Compound  Symmetry  System  Theory  Density of states N(E) averaged over approximately EF ± 0.4 eV [states/eV per atom]
LiCu3  I4/mmm  -  HSE06  0.241
AgAuIn4  P-3m1, #164  4:4 superlattice  r2SCAN  0.326
ZrPd2Zn  P63/mmc, #194  -  PBEsol  0.550
Nb2Mo2C3  R3m  4 + 4 superlattice  PBEsol  0.414